Calculated properties

Crystal  Space group  Case  Method  Result
Zn2PtRh  Fm-3m  -  PBEsol+SOC  electrical resistivity at 300 K 4 μΩ·cm
K3SbS4  Cmc2_1  at 300 K  r2SCAN+rVV10  lattice thermal conductivity κL in the a direction 0.38 W/(m·K); lattice thermal conductivity along the b axis 0.43 W/(m·K); κph ∥ c 0.47 W/(m·K)